Rh<sub>3</sub>HfMg<sub>2</sub> [P-3m1] by DFT (r2SCAN) -> states at the Fermi level 0.25 per eV per atom
Bi<sub>6</sub>In<sub>2</sub>Sr<sub>5</sub> [Pbam] by r2SCAN+rVV10 -> states at the Fermi level 0.16 per eV per atom